Within SevenNet-0 (machine-learned potential), tetragonal Ca₂InGaN₂ (calcium indium gallium nitride) (P4mm) is found to have a bulk modulus of 63 GPa.

Within MACE-MPA-0 (machine-learned potential), CaCoGa6 (P4/mmm) is found to have a bulk modulus of 62 GPa.

Within MACE-MPA-0 (machine-learned potential), Ta4Pd3Au (Pm) is found to have a bulk modulus of 184 GPa.

cubic NiMgAs (nickel magnesium arsenide) (F-43m) was studied in PET-OMat-S (machine-learned potential), where its bulk modulus equals 90 GPa.